non-crystalline In–Ga–Zn oxide with [In]:[Ga]:[Zn] = 3:1:2, nearest metal to an H on metal at interstitial H (charge -1); r²SCAN ΔSCF (remark: not checked against measurements; a learned potential made the glass; without the cell's charged background, about 0.2 eV higher per unit of positive charge; some sites include a lasting rearrangement of the glass; most sites probably have a lower form); In 3d core-level shift (CLS) averaged over 10 In sites and referenced to the mean In binding energy in the defect-free film: -0.08 eV; ΔEB(In 3d) relative to the In average in the defect-free film (minimum of 10 In sites): -0.45 eV; In 3d BE shift vs. the defect-free film's In mean (highest of 10 sites occupied by In): 0.19 eV; mean In 3d binding-energy shift of the 4 sites coordinated by 4 O and 1 H, referenced to the mean for In in the defect-free film: 0.01 eV; mean In 3d binding-energy shift of the 6 sites coordinated by 5 O and 1 H, referenced to the mean for In in the defect-free film: -0.14 eV
amorphous In-Ga oxide (In:Ga = 1:1), In atom (neighbours O at 2.05, 2.08, 2.17 and 2.24 Å; H at 1.75 Å; nearest metal Ga at 3.14 Å; 1.75 Å from the defect) at an O vacancy with one H 3.4 Å away (charge -1; as H on metal; the missing O was bonded to 3 In and 1 Ga; the metals nearest to the vacant site are In at 1.5 Å, In at 2.0 Å, Ga at 2.2 Å, In at 3.3 Å and Ga at 3.6 Å); LAK ΔSCF on r²SCAN geometries (remark: not checked against measurements; a learned potential made the glass; metals trap two of the electrons, and in HSE06 such forms are almost never as stable as charge +1; without the cell's charged background, about 0.2 eV higher per unit of positive charge); core-electron binding energy shift ΔCEBE of In 3d from the In mean in the defect-free film: -0.27 eV
amorphous In-Ga oxide (In:Ga = 1:2), In atom (with a share of the trapped electrons; neighbours O at 2.20, 2.26, 2.35, 2.48 and 2.64 Å; nearest metal In at 3.08 Å; 2.53 Å from the defect) at interstitial H (charge -1; as a hydroxyl; nearest metals Ga at 2.3 Å, Ga at 2.5 Å, In at 2.5 Å, Ga at 2.9 Å and In at 3.0 Å); HSE06 ΔSCF on r²SCAN geometries (remark: not checked against measurements; a learned potential made the glass; metals trap two of the electrons, and in HSE06 such forms are almost never as stable as charge +1; includes a lasting rearrangement of the glass; without the cell's charged background, about 0.2 eV higher per unit of positive charge); core-electron binding energy shift ΔCEBE of In 3d from the In mean in the defect-free film: -0.46 eV
non-crystalline In–Ga–Zn oxide with [In]:[Ga]:[Zn] = 10:1:1, In atom (with a share of the trapped electrons; neighbours O at 2.17, 2.19, 2.20 and 2.39 Å; nearest metal In at 2.97 Å; 1.95 Å from the defect) at an O vacancy with one H 3.6 Å away (charge -1; as H on metal; the missing O was bonded to 3 In and 1 Zn; the metals nearest to the vacant site are In at 1.7 Å, In at 2.0 Å, In at 2.3 Å, In at 3.5 Å and In at 3.9 Å); LAK ΔSCF on r²SCAN geometries (remark: not checked against measurements; a learned potential made the glass; it may ionize in a larger cell; metals trap two of the electrons, and in HSE06 such forms are almost never as stable as charge +1; without the cell's charged background, about 0.2 eV higher per unit of positive charge); core-electron binding energy shift ΔCEBE of In 3d from the In mean in the defect-free film: -0.71 eV
amorphous ternary oxide containing indium and zinc in a mole ratio of 1 to 1, In atom (with a share of the trapped electrons; neighbours O at 2.13, 2.18, 2.18 and 2.31 Å; nearest metal In at 2.78 Å; 2.52 Å from the defect) at interstitial H (charge -1; as a hydroxyl; nearest metals In at 2.5 Å, In at 2.5 Å, In at 2.7 Å, Zn at 2.8 Å and In at 2.9 Å); LAK ΔSCF on r²SCAN geometries (remark: not checked against measurements; a learned potential made the glass; it may ionize in a larger cell; metals trap two of the electrons, and in HSE06 such forms are almost never as stable as charge +1; without the cell's charged background, about 0.2 eV higher per unit of positive charge); core-electron binding energy shift ΔCEBE of In 3d from the In mean in the defect-free film: -0.44 eV
amorphous ternary oxide containing indium and gallium in a mole ratio of 3 to 1, In atom (neighbours O at 2.09, 2.10, 2.11, 2.14, 2.19 and 2.63 Å; nearest metal In at 3.22 Å; 3.15 Å from the defect) at interstitial H (charge +1; as a hydroxyl; nearest metals Ga at 2.5 Å, In at 2.5 Å, In at 2.6 Å, In at 2.6 Å and In at 3.1 Å); HSE06 ΔSCF on r²SCAN geometries (remark: not checked against measurements; a learned potential made the glass; without the cell's charged background, about 0.2 eV higher per unit of positive charge); core-electron binding energy shift ΔCEBE of In 3d from the In mean in the defect-free film: 0.04 eV
amorphous ternary oxide containing indium and zinc in a mole ratio of 5 to 1, In atom (with a share of the trapped electrons; neighbours O at 2.10, 2.17 and 2.21 Å; nearest metal In at 2.82 Å; 3.06 Å from the defect) at interstitial H (charge -1; as a hydroxyl; nearest metals In at 2.6 Å, In at 2.8 Å, In at 2.8 Å, In at 2.8 Å and In at 2.8 Å); LAK ΔSCF on r²SCAN geometries (remark: not checked against measurements; a learned potential made the glass; it may ionize in a larger cell; metals trap two of the electrons, and in HSE06 such forms are almost never as stable as charge +1; includes a lasting rearrangement of the glass; without the cell's charged background, about 0.2 eV higher per unit of positive charge); core-electron binding energy shift ΔCEBE of In 3d from the In mean in the defect-free film: -0.33 eV
amorphous ternary oxide containing indium and zinc in a mole ratio of 2 to 1, In atom (with a share of the trapped electrons; neighbours O at 2.09, 2.16, 2.25 and 2.28 Å; nearest metal In at 2.84 Å; 1.96 Å from the defect) at an O vacancy (charge 0; the missing O was bonded to 4 In; nearest metals In at 1.4 Å, In at 2.0 Å, In at 2.4 Å, In at 2.8 Å and Zn at 3.7 Å); r²SCAN ΔSCF (remark: not checked against measurements; a learned potential made the glass); core-electron binding energy shift ΔCEBE of In 3d from the In mean in the defect-free film: -0.09 eV
amorphous In-Ga-Zn oxide (In:Ga:Zn = 1:2:1), In atom (with a share of the trapped electrons; neighbours O at 2.21, 2.26 and 2.31 Å; nearest metal Zn at 2.75 Å; 1.64 Å from the defect) at an O vacancy holding one H (charge -1; as H on metal; the missing O was bonded to 1 In, 1 Ga and 1 Zn; nearest metals In at 1.6 Å, Zn at 1.9 Å, Ga at 2.1 Å, Ga at 3.1 Å and Ga at 3.3 Å); LAK ΔSCF on r²SCAN geometries (remark: not checked against measurements; a learned potential made the glass; it may ionize in a larger cell; metals trap two of the electrons, and in HSE06 such forms are almost never as stable as charge +1; includes a lasting rearrangement of the glass; without the cell's charged background, about 0.2 eV higher per unit of positive charge); core-electron binding energy shift ΔCEBE of In 3d from the In mean in the defect-free film: -0.58 eV
amorphous In-Ga-Zn oxide (In:Ga:Zn = 3:1:1), metal with a share of the trapped electrons at interstitial H (charge -1; with two electrons trapped on metals); r²SCAN ΔSCF (remark: not checked against measurements; a learned potential made the glass; without the cell's charged background, about 0.2 eV higher per unit of positive charge; most sites may ionize in a larger cell; some sites aren't minima in HSE06; most sites include a lasting rearrangement of the glass; most sites are probably less stable than at charge +1); In 3d core-level shift (CLS) averaged over 38 In sites and referenced to the mean In binding energy in the defect-free film: -0.35 eV; ΔEB(In 3d) relative to the In average in the defect-free film (minimum of 38 In sites): -0.99 eV; In 3d BE shift vs. the defect-free film's In mean (highest of 38 sites occupied by In): 0.15 eV; average In 3d chemical shift for indium bonded to 3 O (13 sites, relative to the mean indium binding energy in the defect-free film): -0.31 eV; average In 3d chemical shift for indium bonded to 4 O (16 sites, relative to the mean indium binding energy in the defect-free film): -0.42 eV; average In 3d chemical shift for indium bonded to 5 O (9 sites, relative to the mean indium binding energy in the defect-free film): -0.28 eV
non-crystalline In–Ga–Zn oxide with [In]:[Ga]:[Zn] = 1:4:1, In atom (neighbours O at 2.05, 2.07, 2.12, 2.33 and 2.44 Å; nearest metal Zn at 3.07 Å), quenched structure 7, no defects; HSE06 ΔSCF on r²SCAN geometries (remark: not checked against measurements; a learned potential made the glass); core-electron binding energy shift ΔCEBE of In 3d from the In mean in the defect-free film: 0.67 eV
amorphous In-Ga-Zn oxide (In:Ga:Zn = 4:1:1), In atom (with a share of the trapped electrons; neighbours O at 2.09, 2.11 and 2.15 Å; nearest metal In at 2.85 Å; 3.78 Å from the defect) at interstitial H (charge -1; as a hydroxyl; nearest metals Ga at 2.4 Å, In at 2.7 Å, In at 2.7 Å, In at 2.9 Å and In at 3.1 Å); HSE06 ΔSCF on r²SCAN geometries (remark: not checked against measurements; a learned potential made the glass; metals trap two of the electrons, and in HSE06 such forms are almost never as stable as charge +1; includes a lasting rearrangement of the glass; without the cell's charged background, about 0.2 eV higher per unit of positive charge); core-electron binding energy shift ΔCEBE of In 3d from the In mean in the defect-free film: 0.53 eV
amorphous In-Ga-Zn oxide (In:Ga:Zn = 1:3:2), In atom (with a share of the trapped electrons; neighbours O at 2.11, 2.22, 2.35, 2.45 and 2.49 Å; nearest metal In at 2.74 Å; 5.95 Å from the defect) at interstitial H (charge -1; as a hydroxyl; nearest metals Ga at 2.3 Å, Zn at 2.5 Å, Zn at 3.0 Å, In at 3.2 Å and Zn at 3.4 Å); LAK ΔSCF on r²SCAN geometries (remark: not checked against measurements; a learned potential made the glass; metals trap two of the electrons, and in HSE06 such forms are almost never as stable as charge +1; without the cell's charged background, about 0.2 eV higher per unit of positive charge); core-electron binding energy shift ΔCEBE of In 3d from the In mean in the defect-free film: -0.77 eV
non-crystalline In–Ga–Zn oxide with [In]:[Ga]:[Zn] = 2:1:3, In atom (with a share of the trapped electrons; neighbours O at 2.20, 2.28 and 2.45 Å; H at 2.43 Å; nearest metal Zn at 3.08 Å; 1.79 Å from the defect) at an O vacancy holding one H (charge -1; as H on metal; the missing O was bonded to 2 In, 1 Ga and 1 Zn; nearest metals In at 1.8 Å, In at 2.2 Å, Ga at 2.4 Å, Zn at 2.8 Å and Zn at 3.4 Å); HSE06 ΔSCF on r²SCAN geometries (remark: not checked against measurements; a learned potential made the glass; it may ionize in a larger cell; metals trap two of the electrons, and in HSE06 such forms are almost never as stable as charge +1; includes a lasting rearrangement of the glass; without the cell's charged background, about 0.2 eV higher per unit of positive charge); core-electron binding energy shift ΔCEBE of In 3d from the In mean in the defect-free film: -0.52 eV
amorphous InGaZnO4 with a low mass density of 5.53 g cm⁻³, In atom (with a share of the trapped electrons; neighbours O at 2.08, 2.26, 2.28, 2.37 and 2.38 Å; nearest metal Ga at 2.72 Å; 1.91 Å from the defect) at an O vacancy (charge 0; the missing O was bonded to 2 In and 2 Ga; nearest metals Ga at 1.8 Å, In at 1.9 Å, Ga at 2.4 Å, In at 2.6 Å and Ga at 3.4 Å); HSE06 ΔSCF on r²SCAN geometries (remark: not checked against measurements; a learned potential made the glass); core-electron binding energy shift ΔCEBE of In 3d from the In mean in the defect-free film: -0.46 eV
diamond-cubic Ge (space group Fd-3m), In on Ge's site next to Sb on Ge's site, at the measured lattice, charge 0, atom: In with 3 Ge at 2.54 Å and 1 Sb at 2.74 Å, part of the defect; HSE06 ΔSCF on r²SCAN geometries (remark: such values missed their lab check, which had only other elements; one k-point can split like atoms by about 0.3 eV); In 3d XPS chemical shift vs. In on the Ge site (q = -1): 0.45 eV
amorphous In-Ga-Zn oxide (In:Ga:Zn = 2:3:1), nearest metal to an H on metal at an O vacancy holding one H (charge -1; with two electrons trapped on metals); r²SCAN ΔSCF (remark: not checked against measurements; a learned potential made the glass; without the cell's charged background, about 0.2 eV higher per unit of positive charge; most sites are probably less stable than at charge +1); In 3d core-level shift (CLS) averaged over 5 In sites and referenced to the mean In binding energy in the defect-free film: -0.08 eV; ΔEB(In 3d) relative to the In average in the defect-free film (minimum of 5 In sites): -0.46 eV; In 3d BE shift vs. the defect-free film's In mean (highest of 5 sites occupied by In): 0.28 eV
amorphous HfO2 on an amorphous In2O3 substrate, In atom (bonded to 6 O at 2.09 to 2.21 Å; 3.2 Å from the defect's centre; 2.2 Å into the amorphous In2O3 from the interface) at an In vacancy with added 3 H (charge +2; 3.5 Å into the amorphous In2O3 from the interface) in a stack; r²SCAN ΔSCF on HSE06 geometries (remark: atoms' shifts narrowly missed their lab check; one small model of the interface; includes a wider rearrangement of the stack); EB − ⟨EB⟩ for In 3d (average taken inside the amorphous In2O3 without the defect): -0.13 eV
amorphous ternary oxide containing indium and zinc in a mole ratio of 1 to 5, In atom (neighbours O at 1.98, 2.05, 2.13 and 2.14 Å; nearest metal Zn at 3.18 Å), quenched structure 5, no defects; r²SCAN ΔSCF (remark: not checked against measurements; a learned potential made the glass); core-electron binding energy shift ΔCEBE of In 3d from the In mean in the defect-free film: 0.21 eV
amorphous HfO2 on an amorphous In3GaZn2O8 substrate, In atom (bonded to 5 O at 2.04 to 2.34 Å; 2.2 Å from the defect's centre; 3.1 Å into the amorphous In3GaZn2O8 from the interface) at an O vacancy (charge +2; 4.0 Å into the amorphous In3GaZn2O8 from the interface) in a stack; HSE06 ΔSCF (remark: atoms' shifts narrowly missed their lab check; one small model of the interface; atoms move off their sites; the defect has rebonded away from its first site); EB − ⟨EB⟩ for In 3d (average taken inside the amorphous In3GaZn2O8 without the defect): 0.88 eV
non-crystalline In–Ga–Zn oxide with [In]:[Ga]:[Zn] = 2:1:1, In atom (neighbours O at 2.06, 2.11, 2.14 and 2.24 Å; H at 1.81 Å; nearest metal Ga at 3.05 Å; 1.81 Å from the defect) at an O vacancy holding one H (charge +1; as H on metal; the missing O was bonded to 3 In; nearest metals In at 1.9 Å, In at 2.1 Å, In at 2.3 Å, In at 3.1 Å and Ga at 3.3 Å); HSE06 ΔSCF on r²SCAN geometries (remark: not checked against measurements; a learned potential made the glass; without the cell's charged background, about 0.2 eV higher per unit of positive charge); core-electron binding energy shift ΔCEBE of In 3d from the In mean in the defect-free film: 0.37 eV
non-crystalline In–Ga–Zn oxide with [In]:[Ga]:[Zn] = 3:2:1, In atom (with a share of the trapped electrons; neighbours O at 2.16, 2.21 and 2.48 Å; nearest metal In at 2.97 Å; 3.63 Å from the defect) at an O vacancy holding one H (charge -1; as H on metal; the missing O was bonded to 1 In, 2 Ga and 1 Zn; nearest metals Ga at 1.8 Å, Ga at 2.2 Å, In at 2.5 Å, Ga at 3.0 Å and Zn at 3.2 Å); LAK ΔSCF on r²SCAN geometries (remark: not checked against measurements; a learned potential made the glass; it may ionize in a larger cell; metals trap two of the electrons, and in HSE06 such forms are almost never as stable as charge +1; includes a lasting rearrangement of the glass; without the cell's charged background, about 0.2 eV higher per unit of positive charge); core-electron binding energy shift ΔCEBE of In 3d from the In mean in the defect-free film: -0.06 eV
InP, Sc at the In position (ScIn), charge 0, atom: In with 4 P at 2.56 Å, 4.2 Å from the defect; HSE06 ΔSCF on r²SCAN geometries (remark: such values missed their lab check, which had only other elements; one k-point can split like atoms by about 0.3 eV); binding-energy shift of the In 3d photoemission peak from its position in the defect-free material: 0.01 eV
non-crystalline In–Ga–Zn oxide with [In]:[Ga]:[Zn] = 5:1:6, In atom (with a share of the trapped electrons; neighbours O at 2.16, 2.23 and 2.29 Å; nearest metal Zn at 2.89 Å; 2.73 Å from the defect) at interstitial H (charge -1; as a hydroxyl; nearest metals Zn at 2.5 Å, Zn at 2.6 Å, Ga at 2.7 Å, In at 2.7 Å and In at 2.8 Å); LAK ΔSCF on r²SCAN geometries (remark: not checked against measurements; a learned potential made the glass; it may ionize in a larger cell; metals trap two of the electrons, and in HSE06 such forms are almost never as stable as charge +1; includes a lasting rearrangement of the glass; without the cell's charged background, about 0.2 eV higher per unit of positive charge); core-electron binding energy shift ΔCEBE of In 3d from the In mean in the defect-free film: -0.23 eV